{"compound": "HfCl4 adsorbed on graphite(0001)", "system": "molecular adsorbate, areal density 0.77 nm⁻²", "method": "rev-vdW-DF2//r2SCAN+rVV10", "remark": "not checked against measurements", "adsorption energy E_ads (negative = exothermic) [eV]": -0.44}
{"compound": "Hf(OMe)4 adsorbed on amorphous Al2O3 with 7.2 OH per nm²", "system": "molecular adsorbate, areal density 0.90 nm⁻²", "method": "RPBE-D3//r2SCAN+rVV10", "remark": "not checked against measurements; partly dissociated, with a bond stretched by over 18%; one small patch, and a learned potential made the glass; counts from the monomer, though the vapour can be largely dimers; the surface is metastable, as it has a lower form; a bond of the surface opens", "adsorption energy E_ads (negative = exothermic) [eV]": -2.15}
{"compound": "HBr on hydroxylated anatase TiO2(001) with 4.7 terminal OH per nm²", "system": "molecular adsorbate, areal density 0.78 nm⁻²", "method": "RPBE-D3//r2SCAN+rVV10", "remark": "not checked against measurements; the real surface's reconstruction is left out; at best metastable, as a reacted form is lower in r2SCAN+rVV10", "adsorption energy E_ads (negative = exothermic) [eV]": -0.43}
{"compound": "adsorbed cyclo-C(CH2CH3)CH2CH2CH2CH on the (0001) surface of cobalt", "method": "optB88-vdW//rev-vdW-DF2", "remark": "the same calculation in rev-vdW-DF2 missed its lab check", "E_ads (negative if bound) [eV]": -1.07, "E_f (vs. CH4(g), H2(g)) [eV]": 4.81}